Computed values

Formula & Space group & Case & Method & Remark & Result \\
\hline
Al₂Ti & No. 225 & (111) surface plane, 7.1 Å film & PBE & doubtful: the cells may differ in a second way, such as a distortion that only some of them made, so their differences needn't come from the stated change & surface energy σ 0.8 J/m² \\
t-ZrO₂ & - & neutral zirconium vacancy (V(Zr)), 48-atom cell, Zr-rich & PBEsol & - & formation enthalpy 16.6 eV \\
LiPd₂Cu & No. 225 & indium atom occupying a palladium lattice site (In(Pd)), 1 in 16 & PBE & - & a 6.034 Å; average distance from the dopant site to its 8 nearest neighbors 2.704 Å; lattice volume change on a per-atom basis 1.232 % \\
NiAs-type PtBi & - & (101̄0) surface plane, 3.8 Å film & PBEsol & - & surface energy σ 0.7 J/m² \\